Crystal  System  Functional  Remark  Largest free energy barrier at 80 °C measured from the reactants or any preceding minimum [kJ/mol]  Common logarithm of the transition-state theory (TST) rate per bond per second in 1 molar etchant at 80 °C
aqueous cleavage of the Si-O bond of Si(CH3)3-OSi(OH)3 (a cluster model of a silylated oxide or low-k film) by NH3  3 extra explicit H2O, [etchant] = 1 M, direct route, no adduct  ωB97M-V/SMD//B3LYP-D4  this method missed its lab check; the change with temperature is unreliable  120.5  -5.0